## intermediate for Zn-Se bond breaking in aqueous H3PO4 etching of ZnSe (cluster model Zn(OH)(H2O)2-SeH), 3 further explicit waters, etchant at 1 mol/L, a path on which the metal first binds the new group; at this point: with the bond whole and a new group other than water on the metal
B3LYP-D4/C-PCM results
Zn(central)–Se(leaving) bond length: 2.401 angstrom